| Crystal | Space group | System | Theory | Result |
|---|---|---|---|---|
| PdHfGe | P-6m2 | - | DFT (r2SCAN) | product of resistivity and electron mean free path in the ab plane 24.09 10⁻¹⁶ Ω m²; ρ_0λ along c 9.228 10⁻¹⁶ Ω m² |
| Ag₃Cu | P-6m2 | - | DFT (PBEsol) | product of resistivity and electron mean free path in the ab plane 7.831 10⁻¹⁶ Ω m²; ρ_0λ along c 8.735 10⁻¹⁶ Ω m²; isotropic Poisson ratio (VRH) 0.364; longitudinal wave velocity of the polycrystalline aggregate 4.103 km/s; shear sound speed (polycrystalline) 1.894 km/s; θ_D from elastic constants 254.8 K |
| CuPd | R-3m | - | DFT (PBEsol) | product of resistivity and electron mean free path in the ab plane 6.896 10⁻¹⁶ Ω m²; ρ_0λ along c 11.77 10⁻¹⁶ Ω m² |
| tetragonal Pt₂Si | - | - | DFT (PBEsol) | product of resistivity and electron mean free path in the ab plane 17.46 10⁻¹⁶ Ω m²; ρ_0λ along c 6.243 10⁻¹⁶ Ω m² |
| SrPtCu | P-6m2 | on the lattice of SrPtZn | DFT (PBEsol) | product of resistivity and electron mean free path in the ab plane 13.36 10⁻¹⁶ Ω m²; ρ_0λ along c 39.90 10⁻¹⁶ Ω m² |
| ZnPdPt | I4mm | - | DFT (r2SCAN) | product of resistivity and electron mean free path in the ab plane 8.293 10⁻¹⁶ Ω m²; ρ_0λ along c 11.10 10⁻¹⁶ Ω m² |
| AuBa₂ | R-3m | same cell size and shape as Ba₂Pt | DFT (r2SCAN) | product of resistivity and electron mean free path in the ab plane 25.66 10⁻¹⁶ Ω m²; ρ_0λ along c 17.11 10⁻¹⁶ Ω m² |
| AuScY | I4mm | - | DFT (r2SCAN) | product of resistivity and electron mean free path in the ab plane 14.95 10⁻¹⁶ Ω m²; ρ_0λ along c 19.47 10⁻¹⁶ Ω m² |
| PtLuP | P-6m2 | - | DFT (PBEsol) | product of resistivity and electron mean free path in the ab plane 18.04 10⁻¹⁶ Ω m²; ρ_0λ along c 12.41 10⁻¹⁶ Ω m² |
| PtRh | P4/nmm | - | DFT (r2SCAN) | product of resistivity and electron mean free path in the ab plane 4.125 10⁻¹⁶ Ω m²; ρ_0λ along c 5.933 10⁻¹⁶ Ω m² |
| GaMg | P-6m2 | - | WC | product of resistivity and electron mean free path in the ab plane 7.304 10⁻¹⁶ Ω m²; ρ_0λ along c 8.180 10⁻¹⁶ Ω m² |
| Al₄CuCo | R-3m | - | DFT (PBEsol) | product of resistivity and electron mean free path in the ab plane 8.742 10⁻¹⁶ Ω m²; ρ_0λ along c 11.20 10⁻¹⁶ Ω m²; isotropic Poisson ratio (VRH) 0.303; longitudinal wave velocity of the polycrystalline aggregate 6.536 km/s; shear sound speed (polycrystalline) 3.476 km/s; θ_D from elastic constants 466.6 K |
| Al₃Ru₂Ta | P4mm | - | DFT (PBEsol) | product of resistivity and electron mean free path in the ab plane 18.19 10⁻¹⁶ Ω m²; ρ_0λ along c 39.53 10⁻¹⁶ Ω m²; isotropic Poisson ratio (VRH) 0.262; longitudinal wave velocity of the polycrystalline aggregate 6.147 km/s; shear sound speed (polycrystalline) 3.493 km/s; θ_D from elastic constants 476.4 K |
| PtPd | P-6m2 | - | DFT (PBEsol) | product of resistivity and electron mean free path in the ab plane 3.898 10⁻¹⁶ Ω m²; ρ_0λ along c 8.357 10⁻¹⁶ Ω m² |
| InAgTiZr | P4mm | - | DFT (PBEsol) | product of resistivity and electron mean free path in the ab plane 10.03 10⁻¹⁶ Ω m²; ρ_0λ along c 24.66 10⁻¹⁶ Ω m² |
| CaLa2Zn | P4/mmm | - | DFT (PBEsol) | product of resistivity and electron mean free path in the ab plane 21.33 10⁻¹⁶ Ω m²; ρ_0λ along c 16.49 10⁻¹⁶ Ω m²; isotropic Poisson ratio (VRH) 0.252; longitudinal wave velocity of the polycrystalline aggregate 3.117 km/s; shear sound speed (polycrystalline) 1.795 km/s; θ_D from elastic constants 188.1 K |
| AgCu | R-3m | - | AM05 | product of resistivity and electron mean free path in the ab plane 7.527 10⁻¹⁶ Ω m²; ρ_0λ along c 7.857 10⁻¹⁶ Ω m² |
| AlZr₂Y | P4/mmm | - | DFT (PBEsol) | product of resistivity and electron mean free path in the ab plane 35.34 10⁻¹⁶ Ω m²; ρ_0λ along c 20.79 10⁻¹⁶ Ω m²; isotropic Poisson ratio (VRH) 0.258; longitudinal wave velocity of the polycrystalline aggregate 5.128 km/s; shear sound speed (polycrystalline) 2.929 km/s; θ_D from elastic constants 346.8 K |
| Au₃Ni | P4/mmm | - | DFT (PBEsol) | product of resistivity and electron mean free path in the ab plane 10.05 10⁻¹⁶ Ω m²; ρ_0λ along c 10.07 10⁻¹⁶ Ω m² |
| RhMo₂ | I4/mmm | - | DFT (r2SCAN) | product of resistivity and electron mean free path in the ab plane 8.678 10⁻¹⁶ Ω m²; ρ_0λ along c 11.61 10⁻¹⁶ Ω m² |
| TaNbC₂ | R-3m | - | DFT (PBEsol) | product of resistivity and electron mean free path in the ab plane 7.529 10⁻¹⁶ Ω m²; ρ_0λ along c 8.775 10⁻¹⁶ Ω m² |
| Ta2RuN | P-6m2 | - | DFT (r2SCAN) | product of resistivity and electron mean free path in the ab plane 6.968 10⁻¹⁶ Ω m²; ρ_0λ along c 27.74 10⁻¹⁶ Ω m² |
| TiZrBSe | R3m | - | DFT (r2SCAN) | product of resistivity and electron mean free path in the ab plane 12.67 10⁻¹⁶ Ω m²; ρ_0λ along c 43.98 10⁻¹⁶ Ω m² |
| Pd₂VLi | P4/mmm | - | DFT (r2SCAN) | product of resistivity and electron mean free path in the ab plane 7.738 10⁻¹⁶ Ω m²; ρ_0λ along c 7.846 10⁻¹⁶ Ω m² |